| Formula | Symmetry | Case | Theory | Result |
|---|---|---|---|---|
| Cu2GeSe2Te | Imm2 | (010) surface plane, 11.9 Å film | r²SCAN | nearest-neighbor distance averaged over all atoms 2.386 Å; slab thickness between the outermost nuclei 10.17 Å; minimum nearest-neighbour distance 2.334 Å |
| Fe4Mo | I4/mmm | (001) surface plane, 14.5 Å film | r²SCAN | nearest-neighbor distance averaged over all atoms 2.485 Å; slab thickness between the outermost nuclei 13.31 Å; minimum nearest-neighbour distance 2.440 Å |
| Pt | Fm-3m | (311) surface plane, 9.5 Å film | r²SCAN | nearest-neighbor distance averaged over all atoms 2.689 Å; slab thickness between the outermost nuclei 7.944 Å; minimum nearest-neighbour distance 2.654 Å |
| CaTi2WO8 | C2/m | (100) surface, 10.5 Å film | HSE06 | nearest-neighbor distance averaged over all atoms 1.841 Å; slab thickness between the outermost nuclei 9.398 Å; minimum nearest-neighbour distance 1.690 Å |
| Co3Pd2Ni3 | R3m | (11-20) surface, 5.1 Å film | r²SCAN | nearest-neighbor distance averaged over all atoms 2.401 Å; slab thickness between the outermost nuclei 4.234 Å; minimum nearest-neighbour distance 2.293 Å |
| EuLiO2 | Pnma | (100) surface plane, 5.6 Å film | GGA-PBEsol | nearest-neighbor distance averaged over all atoms 1.856 Å; slab thickness between the outermost nuclei 4.341 Å; minimum nearest-neighbour distance 1.720 Å |
| Al4RhRu3 | P4/mmm | (110) surface plane, 6.3 Å film | r²SCAN | nearest-neighbor distance averaged over all atoms 2.550 Å; slab thickness between the outermost nuclei 4.211 Å; minimum nearest-neighbour distance 2.534 Å |
| ordered Hg0.5Zn0.5Se0.5Te0.5 | Pmn21 | (110) surface plane, 7.7 Å film | r²SCAN | nearest-neighbor distance averaged over all atoms 2.499 Å; slab thickness between the outermost nuclei 6.688 Å; minimum nearest-neighbour distance 2.255 Å |
| WCaBa2O6 | Fm-3m | (110) surface plane, 8.9 Å film | HSE06 | nearest-neighbor distance averaged over all atoms 2.113 Å; slab thickness between the outermost nuclei 8.419 Å; minimum nearest-neighbour distance 1.794 Å |
| AuTaHf2 | P4/mmm | (110) surface plane, 9.5 Å film | r²SCAN | nearest-neighbor distance averaged over all atoms 2.813 Å; slab thickness between the outermost nuclei 7.125 Å; minimum nearest-neighbour distance 2.761 Å |
| TaWN | P31m | (10-10) surface, 18.0 Å film | r²SCAN | nearest-neighbor distance averaged over all atoms 2.076 Å; slab thickness between the outermost nuclei 16.50 Å; minimum nearest-neighbour distance 1.978 Å |
| AlNbHf2 | Cmcm | (010) surface plane, 14.8 Å film | r²SCAN | nearest-neighbor distance averaged over all atoms 2.865 Å; slab thickness between the outermost nuclei 12.78 Å; minimum nearest-neighbour distance 2.818 Å |
| ZnCaO2 | Pnma | (001) surface plane, 5.3 Å film | HSE06 | nearest-neighbor distance averaged over all atoms 1.960 Å; slab thickness between the outermost nuclei 4.329 Å; minimum nearest-neighbour distance 1.851 Å |
| RuCr2V3 | P4/mmm | (110) surface plane, 8.2 Å film | r²SCAN | nearest-neighbor distance averaged over all atoms 2.453 Å; slab thickness between the outermost nuclei 6.128 Å; minimum nearest-neighbour distance 2.408 Å |
| GaZnHf4 | P4/mcc | (101) surface plane, 6.1 Å film | r²SCAN | nearest-neighbor distance averaged over all atoms 2.738 Å; slab thickness between the outermost nuclei 4.427 Å; minimum nearest-neighbour distance 2.606 Å |
| CrCu2Se4 | I-42m | isolated sheet, 3 layers | r²SCAN+rVV10 | nearest-neighbor distance averaged over all atoms 2.289 Å; thickness d from the bottommost to the topmost atom 13.37 Å; mean spacing of neighbouring layers 5.293 Å |